Simulation summary

Within DFT (r2SCAN), fcc Ir Σ9 (114)[1-10] symmetrical tilt grain boundary with Co impurity (A = 1.25 nm² per solute) (remark: this method missed its lab check) is found to have a segregation energy from a substitutional site in bulk Ir (negative if bound) (most stable site) of -0.22 eV. Within DFT (PBEsol), Cl at the coincidence interface of Ir(111) with N-terminated WC-type TaN(0001) (one solute atom per 1.02 nm², matched at 16:13 surface cells, rotated by 13.9°, TaN strained by 2.7% and 2.7%) (remark: not checked against measurements; an idealized interface, with no sites tried inside the TaN) is found to have a segregation energy from a substitutional site in bulk Ir (negative if bound) (most stable site) of -3.64 eV.